Calculated properties

compound & space group & system & method & result & observed \\
\hline
orthorhombic sodium magnesium fluoride (NaMgF$_{3}$) & Cmcm & Cmc21 symmetry before relaxation & r2SCAN & polycrystalline shear modulus in the Voigt-Reuss-Hill approximation 38.46 GPa; Hill-averaged Young's modulus 97.87 GPa; ΔE (vs. Pnma phase) 28.15 meV atom⁻¹; ν (Hill average) 0.272; aggregate compressional wave velocity V$_{P}$ 6.221 km s⁻¹ & NaMgF3 (orthorhombic perovskite): shear modulus 46.7 GPa (298 K, isotropic average) \\
cubic Sn$_{3}$As$_{4}$ & P$\bar{4}$3m & - & PBE & polycrystalline shear modulus in the Voigt-Reuss-Hill approximation 20.41 GPa; Hill-averaged Young's modulus 51.35 GPa; C$_{11}$ 54.60 GPa; C$_{12}$ 25.76 GPa; C$_{44}$ 25.76 GPa & - \\
rock-salt indium monoselenide & Fm$\bar{3}$m & - & MACE-MPA-0 (machine-learned potential) & polycrystalline shear modulus in the Voigt-Reuss-Hill approximation 16.20 GPa; Hill-averaged Young's modulus 42.03 GPa; C$_{11}$ 69.11 GPa; C$_{12}$ 17.20 GPa; C$_{44}$ 11.70 GPa & - \\
rhombohedral GeSi$_{9}$ & R3m & - & PET-OMAD-S (machine-learned potential) & polycrystalline shear modulus in the Voigt-Reuss-Hill approximation 49.44 GPa; Hill-averaged Young's modulus 124.4 GPa; C$_{11}$ 159.1 GPa; C$_{12}$ 53.47 GPa; C$_{13}$ 44.56 GPa; C$_{33}$ 167.3 GPa & - \\